Calculated properties

At the DFT-PBEsol level, In2S3 [P21/m] shows a polycrystalline shear modulus in the Voigt-Reuss-Hill approximation of 15.37 GPa, an isotropic Young's modulus in the Voigt–Reuss–Hill (VRH) scheme of 40.62 GPa, an isotropic Poisson ratio (VRH) of 0.322, a longitudinal sound velocity vl (polycrystalline) of 3.525 km/s and a transverse wave speed cT in a polycrystalline solid of 1.808 km/s.
According to SevenNet-0 (machine-learned potential), InLaTeSe [No. 160] has a polycrystalline shear modulus in the Voigt-Reuss-Hill approximation of 12.42 GPa, an isotropic Young's modulus in the Voigt–Reuss–Hill (VRH) scheme of 32.49 GPa, an elastic modulus C11 of 49.72 GPa, an elastic modulus C12 of 20.29 GPa, an elastic modulus C13 of 20.44 GPa and an elastic modulus C33 of 35.69 GPa.
At the PET-MAD-S 1.6 (machine-learned potential) level, Sc2Ti2Ir3 [R-3m] shows a polycrystalline shear modulus in the Voigt-Reuss-Hill approximation of 64.57 GPa, an isotropic Young's modulus in the Voigt–Reuss–Hill (VRH) scheme of 167.6 GPa, an elastic modulus C11 of 236.6 GPa, an elastic modulus C12 of 101.5 GPa, an elastic modulus C13 of 98.57 GPa and an elastic modulus C33 of 184.1 GPa.
According to SevenNet-l3i5 (machine-learned potential), Mg3Nb2S8 [C2/m] has a polycrystalline shear modulus in the Voigt-Reuss-Hill approximation of 18.56 GPa, an isotropic Young's modulus in the Voigt–Reuss–Hill (VRH) scheme of 49.65 GPa, an isotropic Poisson ratio (VRH) of 0.338, a longitudinal sound velocity vl (polycrystalline) of 5.115 km/s, a transverse wave speed cT in a polycrystalline solid of 2.532 km/s and a Debye temperature from elastic constants of 298.7 K.
At the PET-OMat-S (machine-learned potential) level, Mg4La4CdAg3In4 [P-43m] shows a polycrystalline shear modulus in the Voigt-Reuss-Hill approximation of 16.58 GPa, an isotropic Young's modulus in the Voigt–Reuss–Hill (VRH) scheme of 44.77 GPa, an elastic modulus C11 of 68.83 GPa, an elastic modulus C12 of 40.36 GPa, an elastic modulus C44 of 18.35 GPa and an isotropic Poisson ratio (VRH) of 0.350.
At the MACE-MPA-0 (machine-learned potential) level, Cs4CdZnSi2 [C2/m] shows a polycrystalline shear modulus in the Voigt-Reuss-Hill approximation of 4.41 GPa, an isotropic Young's modulus in the Voigt–Reuss–Hill (VRH) scheme of 11.99 GPa, an isotropic Poisson ratio (VRH) of 0.359, a longitudinal sound velocity vl (polycrystalline) of 2.230 km/s, a transverse wave speed cT in a polycrystalline solid of 1.047 km/s and a Debye temperature from elastic constants of 103.0 K.
According to SevenNet-l3i5 (machine-learned potential), V2NiCoSb4 [No. 164] has a polycrystalline shear modulus in the Voigt-Reuss-Hill approximation of 26.64 GPa, an isotropic Young's modulus in the Voigt–Reuss–Hill (VRH) scheme of 73.33 GPa, an elastic modulus C11 of 103.1 GPa, an elastic modulus C12 of 84.57 GPa, an elastic modulus C13 of 97.77 GPa and an elastic modulus C33 of 169.2 GPa.
At the SevenNet-0+D3(BJ) (machine-learned potential) level, C22H15Br2O6P [No. 1] shows a polycrystalline shear modulus in the Voigt-Reuss-Hill approximation of 5.41 GPa, an isotropic Young's modulus in the Voigt–Reuss–Hill (VRH) scheme of 14.12 GPa and an isotropic Poisson ratio (VRH) of 0.305.
According to PET-OMat-S (machine-learned potential), Cu3MoS4 [No. 215] (constrained to the MoCu3Se4 lattice) has a polycrystalline shear modulus in the Voigt-Reuss-Hill approximation of 21.02 GPa, an isotropic Young's modulus in the Voigt–Reuss–Hill (VRH) scheme of 48.78 GPa, an elastic modulus C11 of 60.56 GPa, an elastic modulus C12 of 5.62 GPa, an elastic modulus C44 of 17.56 GPa and an isotropic Poisson ratio (VRH) of 0.160.
According to PET-OMat-S (machine-learned potential), YbNaSe2 [No. 194] has a polycrystalline shear modulus in the Voigt-Reuss-Hill approximation of 19.39 GPa, an isotropic Young's modulus in the Voigt–Reuss–Hill (VRH) scheme of 50.24 GPa, an elastic modulus C11 of 88.85 GPa, an elastic modulus C12 of 25.91 GPa, an elastic modulus C13 of 18.48 GPa and an elastic modulus C33 of 69.48 GPa.
At the PET-MAD-S 1.6 (machine-learned potential) level, NbTaAsSb [No. 8] shows a polycrystalline shear modulus in the Voigt-Reuss-Hill approximation of 79.15 GPa, an isotropic Young's modulus in the Voigt–Reuss–Hill (VRH) scheme of 200.9 GPa, an isotropic Poisson ratio (VRH) of 0.269, a longitudinal sound velocity vl (polycrystalline) of 4.978 km/s, a transverse wave speed cT in a polycrystalline solid of 2.799 km/s and a Debye temperature from elastic constants of 345.4 K.
According to DFT-PBEsol, Al6Ba4O12S [No. 217] has a polycrystalline shear modulus in the Voigt-Reuss-Hill approximation of 36.81 GPa, an isotropic Young's modulus in the Voigt–Reuss–Hill (VRH) scheme of 96.47 GPa, an elastic modulus C11 of 120.4 GPa, an elastic modulus C12 of 66.87 GPa and an elastic modulus C44 of 45.57 GPa.